DFT results

single Mn adatom on β-Si3N4(10-10) with 4.5 NH2 and 4.5 NH per nm², unreacted with the surface / GGA-PBEsol (remark: the same calculation in r2SCAN+rVV10 missed its lab check) / binding energy against the free atom (positive if bound) 0.68 eV
one Zn adatom on 4H-polytype SiC(0001) with every top Si capped by one H, unreacted with the surface / HSE06+D3(BJ)//r²SCAN+rVV10 (remark: the same calculation in r2SCAN+rVV10 missed its lab check) / binding energy against the free atom (positive if bound) 0.24 eV
a single Re adatom on Cu(100), unreacted with the surface / r²SCAN+rVV10 (remark: this method missed its lab check) / binding energy against the free atom (positive if bound) 3.56 eV
isolated Re adatom on clean wurtzite ZnO(10-10), unreacted with the surface / rev-vdW-DF2 (remark: the same calculation in r2SCAN+rVV10 missed its lab check; rests on an intact structure that is metastable against reacting with the surface) / binding energy against the free atom (positive if bound) 1.89 eV
isolated Ta atom on a single MoTe2 layer, unreacted with the surface / HSE06+D3(BJ)//r²SCAN+rVV10 (remark: the same calculation in r2SCAN+rVV10 missed its lab check; rests on an intact structure that is metastable against reacting with the surface) / binding energy against the free atom (positive if bound) 2.53 eV
Mn adatom on bare GaAs(110), unreacted with the surface / rev-vdW-DF2 (remark: the same calculation in r2SCAN+rVV10 missed its lab check) / binding energy against the free atom (positive if bound) 2.15 eV
isolated Ti atom on H–Si(111) with one H bonded to every outermost Si atom, including any reaction with the surface / GGA-PBEsol (remark: the same calculation in r2SCAN+rVV10 missed its lab check; it reacts with the surface, and a lower structure may well be missing) / binding energy against the free atom (positive if bound) 4.08 eV
lone Nb ad-atom on Rh(111), unreacted with the surface / GGA-PBEsol (remark: the same calculation in r2SCAN+rVV10 missed its lab check; the program warned about an electronic state) / binding energy against the free atom (positive if bound) 7.67 eV